Calculated properties

- a free-standing (001) film of 6 cation layers cut from brookite (Pbca) TiO2, indexed on a 9.2 × 5.4 × 5.1 Å cell, with 7 H2O taken up on each face per 50 Å² cell: PBEsol on r2SCAN+rVV10 geometries (remark: not checked against measurements; these methods wrongly put other TiO2 phases below rutile) E_rel (refs. bulk P42/mnm rutile and free H₂O, 0 K) -301.1 meV per cation, energy of the bulk counterpart above bulk rutile (P42/mnm) -41.9 meV per cation
- isolated slab of 4 cation layers cleaved from bulk rutile GeO₂ (P42/mnm) along the (110) plane, double-sided adsorption, 1 H₂O per side per (2×1) cell of 36 Å²: r2SCAN on r2SCAN+rVV10 geometries (remark: not checked against measurements) E_rel (refs. bulk P42/mnm rutile and free H₂O, 0 K) 146.8 meV per cation